According to r²SCAN, the coincidence interface of Rh(111) with Ti-terminated TiN(111) (matched at 16:13 surface cells, rotated by 13.9°, TiN strained by -0.4% and -0.4%) (remark: not checked against measurements; an idealized interface) has a work of separation for cleavage within the Rh, with its interfacial layer left attached of 3.40 J m⁻².